| Formula | Space group | System | Method | Remark | Result |
|---|---|---|---|---|---|
| Ta4CoAl (110) | P4/mcc | 8.8 Å thick | EAM (force field) | - | surface energy 1.49 J/m2 |
| KGa (010) | Pnma | 8.9 Å thick | PBEsol | - | ionization potential 2.47 eV |
| Pt7Ni4 | P-1 | - | SevenNet-0 (machine-learned potential) | - | volume 14.0 Å³/atom |
| NaCa3Bi2H (100) | Immm | 4.6 Å thick | HISS+SOC | - | electron affinity 1.93 eV |
| Ta4NbW | P4/mmm | (101) surface, 9.3 Å film | r²SCAN | - | density of states within about 0.2 eV of the Fermi level 1.083 states/eV per atom |
| Y3Fe4Si4 | I-43m | neutral yttrium antisite on the iron site (Y_Fe), 33-atom simulation cell, with respect to the elemental phases | HSE06 | doubtful: it includes the strain energy of another functional's geometry | formation energy 1.82 eV |
| Y2Pt3AuGa4 | P-4m2 | neutral platinum monovacancy (V_Pt) (5-fold site), 30-atom host supercell | AM05 | - | density of states within about 0.4 eV of the Fermi level 0.547 states/eV per atom |
| Ge4TeSe3 | Pm-3m | - | LDA | - | formation energy -0.22 eV/atom |
| KB3S5 | P1 | gallium substitutional on boron (Ga_B) (site 2 of 3), site fraction 1/12 | r²SCAN | - | lattice constant a 5.450 Å; lattice constant b 6.180 Å; lattice constant c 6.499 Å; mean distance from the doped site to its 3 nearest neighbours 2.191 Å; change in volume per atom 3.679 % |
| LuNbO4 | C2/m | (001) surface, 20.2 Å film | HSE06 | - | theoretical smallest direct gap 5.075 eV |
| KCdAs | P4/nmm | - | PET-OMat-S (machine-learned potential) | - | volume 28.7 Å³/atom |
| BaZnCl4 (001) | Pbcn | 6.8 Å thick | HSE06 | - | theoretical band gap 6.22 eV |
| CuCdHgAlS4 | I-4 | - | HSEsol | - | theoretical band gap 1.66 eV |
| TaSi4C5 | P3m1 | gallium substitutional on tantalum (Ga_Ta), site fraction 1/4 | HSE06 | - | substitution energy -0.34 eV |
| CaB2SnO6 | R-3 | - | r²SCAN | - | formation energy -2.63 eV/atom |
| Sr2Pt8Sb5P7 | P1 | - | SCAN0 | - | theoretical band gap 1.42 eV |